DFT results

## NiAl (space group Pm-3m), randomly placed Ni atoms on Al sites, 11.8 per 100 lattice sites, or 24% of the Al sites
PBEsol results
remark: a cell changed shape, which a film might not allow
crystal density: 6.82 g cm⁻³
volume change relative to the perfect crystal with the same number of lattice sites (uncertainty at least 0.5 percentage points): -2.8 %